Simulation summary

We ran DFT (r2SCAN) on scheelite-type lithium lutetium fluoride and found that its elastic stiffness C11 is 138 GPa, its elastic stiffness C12 is 59.2 GPa, its elastic stiffness C13 is 68.1 GPa, its elastic stiffness C33 is 182 GPa, its elastic stiffness C44 is 42.9 GPa and its elastic stiffness C66 is 22.2 GPa.
We ran DFT (r2SCAN) on Pt₂SrTi₂ (I4/mmm) and found that its elastic stiffness C11 is 186 GPa, its elastic stiffness C12 is 79.6 GPa, its elastic stiffness C13 is 81.7 GPa, its elastic stiffness C33 is 138 GPa, its elastic stiffness C44 is 40.6 GPa and its elastic stiffness C66 is 51.2 GPa.
We ran DFT (r2SCAN) on DyP₂Pt₈ (C2/m) and found that its elastic stiffness C46 is 1.0 GPa.
We ran DFT (r2SCAN) on CoGaIrTi (F4̄3m) and found that its elastic stiffness C11 is 281 GPa, its elastic stiffness C12 is 174 GPa and its elastic stiffness C44 is 123 GPa.
We ran DFT (r2SCAN) on AlCeIr (Pnma) and found that its elastic stiffness C44 is 54.3 GPa, its elastic stiffness C55 is 38.2 GPa and its elastic stiffness C66 is 27.4 GPa.
When CoGe₄La₂Ni₃ (P4̄m2) is calculated with DFT (r2SCAN), the elastic stiffness C11 is 204 GPa, the elastic stiffness C12 is 50.8 GPa, the elastic stiffness C13 is 91.4 GPa, the elastic stiffness C33 is 169 GPa, the elastic stiffness C44 is 76.9 GPa and the elastic stiffness C66 is 44.6 GPa.
When MgNi₂Sn (P6₃/mmc) is calculated with DFT (r2SCAN), the elastic stiffness C11 is 205 GPa, the elastic stiffness C12 is 69.9 GPa, the elastic stiffness C13 is 71.8 GPa, the elastic stiffness C33 is 282 GPa and the elastic stiffness C44 is 45.6 GPa.
We ran r2SCAN+rVV10 on arsenic triselenide (Pnma) and found that its elastic stiffness C44 is 21.9 GPa, its elastic stiffness C55 is 14.9 GPa and its elastic stiffness C66 is 2.1 GPa.
When Ca₂NiRhSn₄ (Amm2) is calculated with DFT (r2SCAN), the elastic stiffness C11 is 110 GPa, the elastic stiffness C12 is 77.3 GPa, the elastic stiffness C13 is 36.3 GPa, the elastic stiffness C22 is 135 GPa, the elastic stiffness C23 is 40.9 GPa and the elastic stiffness C33 is 93.6 GPa.
When B19 IrMo is calculated with DFT (r2SCAN), the elastic stiffness C44 is 157 GPa, the elastic stiffness C55 is 150 GPa and the elastic stiffness C66 is 186 GPa.
We ran r2SCAN+rVV10 on Ba₃P₄Sn₂ (P2₁/c) and found that its elastic stiffness C46 is 11.0 GPa.
We ran r2SCAN+U on MnCrGeF6 (Cc) and found that its elastic stiffness C46 is 6.3 GPa.
When PdSr₂ (Pnma) is calculated with DFT (r2SCAN), the elastic stiffness C11 is 41.5 GPa, the elastic stiffness C12 is 25.9 GPa, the elastic stiffness C13 is 19.5 GPa, the elastic stiffness C22 is 33.1 GPa, the elastic stiffness C23 is 28.3 GPa and the elastic stiffness C33 is 45.6 GPa.
We ran r2SCAN+rVV10 on tin(IV) fluoride (Cmmm) and found that its elastic stiffness C11 is 40.0 GPa, its elastic stiffness C12 is 12.7 GPa, its elastic stiffness C13 is 27.3 GPa, its elastic stiffness C22 is 45.1 GPa, its elastic stiffness C23 is 39.2 GPa and its elastic stiffness C33 is 240 GPa.
When V3NiAl (P21/m) is calculated with DFT (r2SCAN), the elastic stiffness C11 is 285 GPa, the elastic stiffness C12 is 119 GPa, the elastic stiffness C13 is 92.7 GPa, the elastic stiffness C22 is 276 GPa, the elastic stiffness C23 is 83.8 GPa and the elastic stiffness C33 is 300 GPa.
When Ca₃Ge₄Ni₂ (C2/m) is calculated with DFT (r2SCAN), the elastic stiffness C11 is 98.6 GPa, the elastic stiffness C12 is 50.2 GPa, the elastic stiffness C13 is 42.1 GPa, the elastic stiffness C22 is 152 GPa, the elastic stiffness C23 is 30.5 GPa and the elastic stiffness C33 is 127 GPa.